Computed values

WMoGe2 [P-6m2], (11-20) surface, 6.3 Å film; optB88-vdW; electron work function: 4.37 eV
MgPtPdAl [F-43m]; EAM (force field); C11: 108.0 GPa; C12: 122.7 GPa; C44: 56.88 GPa
HOSeY [P2₁/m]; HSE06 hybrid DFT; lattice constant a: 5.699 Å; lattice parameter b: 3.999 Å; c-axis length: 6.459 Å; crystallographic density Dx: 4.579 g/cm3; average nearest-neighbor distance: 1.769 Å; cell angle beta (conventional cell): 114.3 deg
CaNb₂O₆ (calcium metaniobate) [C2/m], (010) slab, 5.7 Å thick film; r2SCAN+D3(BJ)-ATM; surface energy: 1.15 J/m2
CdGaGd [P31m], aluminum at the gallium position (next to 6 Cd and 3 Gd), on 1 of 9 sublattice sites; r2SCAN meta-GGA; N(E) within ~0.4 eV of EF: 0.279 states/eV per atom; spin polarization near EF: 14.35 %; M_tot per cell: 63.82 μ_B; maximum local spin moment: 7.130 μ_B
As₂Cu₂K₃Na [Pm], lead at the sodium position, on 1 of 4 sublattice sites; DFT-LDA (remark: doubtful: it includes the strain energy of another functional's geometry); substitution energy: 1.15 eV
SrAg4 [I4/mmm]; r2SCAN meta-GGA; ΔHf: -0.13 eV per atom
Y4ZnGa3 [Imm2], (010) surface, 4.3 Å film; r2SCAN meta-GGA; N(E) within ~0.2 eV of EF: 0.934 states/eV per atom